Computed values

conversion of [VO(H2O)5]²⁺ to the neutral complex [VO(SO4)(H2O)4] in aqueous solution by uptake of SO4²⁻ and loss of H2O, ligand, in any protonation state: sulfate
functional: ωB97M-V/C-PCM//B3LYP-D4 with no outer waters
remark: the same calculation in ωB97M-V/SMD missed its lab check
lg K for complex formation at 25 °C: 23.8

the aqueous equilibrium [Pd(H2O)4]²⁺ + C10H12N2O8⁴⁻ ⇌ [Pd(C10H12N2O8)]²⁻ + 4 H2O, ligand, in any protonation state: ethylenediaminetetraacetate
functional: PBE0-D3(BJ)/SMD//B3LYP-D4 with 12 explicit outer waters
remark: the same calculation in ωB97M-V/SMD missed its lab check; the method's mean absolute error on like measurements is 3.3 log units; a structure keeps a stray imaginary mode
lg K for complex formation at 25 °C: 36.7

aqueous reaction [Ru(C2O4)2(H2O)2]⁻ + C2O4²⁻ → [Ru(C2O4)3]³⁻ + 2 H2O, ligand, in any protonation state: oxalate
functional: LC-ωPBE-D3(BJ)/SMD//B3LYP-D4 with no outer waters
remark: the same calculation in ωB97M-V/SMD missed its lab check; the method's mean absolute error on like measurements is 10.4 log units
lg K for complex formation at 25 °C: 13.8

the aqueous equilibrium [Mn(H2O)6]³⁺ + C4H4O6²⁻ ⇌ [Mn(C4H4O6)(H2O)4]⁺ + 2 H2O, ligand, in any protonation state: L-tartrate
functional: ωB97M-V/SMD//B3LYP-D4 with no outer waters
remark: this method missed its lab check; the method's mean absolute error on like measurements is 9.3 log units
lg K for complex formation at 25 °C: 29.6
standard free energy of reaction (ΔG°_r, 25 °C): -168.9 kJ mol⁻¹